First-principles data

crystal; case; method; remark; zero-point correction to the reaction energy (from the separated reactants to the product) [eV]
Si(100)-(2×1), with one F on each dimer atom; "etch step (*Si)2SiF2 + F(g) → (*Si)SiF3 + *Si• (F• breaking the Si-Si back bond; once the site has reacted with 1 F2), 1.18 nm² cell"; r2SCAN+rVV10; its electronic state is in doubt; 0.07